Calculated properties

DFT (PBEsol) gives planar-constrained hexagonal h-Al0.75Sc0.25N doped with Hf on 6.25% of cation sites and charge-balanced by 2.08% cation vacancies (Al32Sc12Hf3N48 SQS supercell, one configuration, coherent with wurtzite (0001) at 0% biaxial strain) (remark: not checked against measurements) an energy relative to the wurtzite film of 155.8 meV per formula unit.